Computed values

formula & space group & case & method & result \\
\hline
rock-salt LaAs & Fm-3m & (001) surface, 6.2 Å film & DFT-PBE & mean distance to the closest neighbouring atom 2.985 Å; height difference between the highest and lowest nuclei in the film 3.048 Å; shortest interatomic distance 2.985 Å \\
Al1 Cu2 O4 Sc1(112̄0) & P3̄m1 & 6.0 Å thin film & AM05 & VBM depth below vacuum 4.31 eV \\